## O vacancy in the near-interface region of SiO2 on strained Si0.75Ge0.25(001) (matched to Si), within a-SiO2, 2.7 Å beyond interface 1, first shell of 2 Si
HSE results
remark: one site in one model; one charge is only metastable; not converged with the cell's size; this method missed its lab check
transition level above valence band of Si0.75Ge0.25 (+2/+1): -0.62 eV
transition level below conduction band of Si0.75Ge0.25 (+2/+1): 1.54 eV
transition level above valence band of amorphous SiO2 (+2/+1): 3.28 eV
transition level below conduction band of amorphous SiO2 (+2/+1): 4.19 eV
transition level above valence band of Si0.75Ge0.25 (+2/0): -1.78 eV
transition level below conduction band of Si0.75Ge0.25 (+2/0): 2.69 eV

## Ge vacancy near the pseudomorphic Si0.75Ge0.25/Si(001) interface, interface 1, 0.7 Å into Si0.75Ge0.25, 4×Si coordination
HSE results
remark: one site in one model; the defect moves or rebonds away from this site; this method missed its lab check
transition level above valence band of Si0.75Ge0.25 (-1/-2): 0.75 eV
transition level below conduction band of Si0.75Ge0.25 (-1/-2): 0.16 eV
transition level above valence band of Si (-1/-2): 1.02 eV
transition level below conduction band of Si (-1/-2): 0.11 eV

## O vacancy with added H near the interface of HfO2/SiO2 on Si0.75Ge0.25(001) strained to Si, a-SiO2 region, distance d = 0.1 Å from interface 1, SiO2 on the top Si0.75Ge0.25(001) face
r²SCAN results
remark: one site in one model; the same calculation in HSE06 missed its lab check
transition level above valence band of Si0.75Ge0.25 (+1/-1): 0.38 eV